First-principles data

compound  symmetry  theory  remark  E_mix (ref. RbVN2 and CsVN2, both Fd-3m) [meV atom⁻¹]
CsRbV2N4  F-43m  rev-vdW-DF2  doubtful: the cell and its end members may not have kept one structure  -1.870